[LDA] gamma-TiCu (0 0 1), 5.8 Å slab: mean density of states in a window of roughly ±0.2 eV centred on EF = 2.261 states/eV per atom
[PBEsol] palladium telluride (PdTe2) in P-3m1, (10-10) surface plane, 17.5 Å slab: mean density of states in a window of roughly ±0.2 eV centred on EF = 0.450 states/eV per atom
[LDA] 1T-CoTe2, free-standing 2D crystal, 2-layer: mean density of states in a window of roughly ±0.2 eV centred on EF = 0.606 states/eV per atom
[PBE] intermetallic Mg2Zn (0 0 1) in C2/c, 12.5 Å slab: mean density of states in a window of roughly ±0.2 eV centred on EF = 0.359 states/eV per atom
[r²SCAN] ordered CdS0.75Te0.25 in R-3m: mean density of states in a window of roughly ±0.2 eV centred on EF = 0.129 states/eV per atom
[MS2] Pd: mean density of states in a window of roughly ±0.2 eV centred on EF = 2.046 states/eV per atom, mean magnitude of the group velocity on the Fermi surface = 2.918 10⁵ m/s
[PBE] Bh CoPt in P-6m2, (11-20) surface, 8.0 Å film: mean density of states in a window of roughly ±0.2 eV centred on EF = 1.302 states/eV per atom, spin polarisation of the electronic states near the Fermi level = -75.83 %, largest on-site spin moment = 2.068 μB
[PBEsol] nickel silicide (NiSi), film, in (001) orientation,, thickness of about 11 Å, with substitution of the outermost Ni by Ti: mean density of states in a window of roughly ±0.2 eV centred on EF = 0.569 states/eV per atom